[r²SCAN+D3(BJ)-ATM] potassium lutetium oxide (KLuO2) (space group P63/mmc, #194), (11-20) surface plane, 5.0 Å thick: surface energy per unit area = 1.49 J/m²
[PBEsol] AsCaMgSbSr (space group Cmc21, #36), (110) surface plane, 8.7 Å thick: electron affinity = 2.34 eV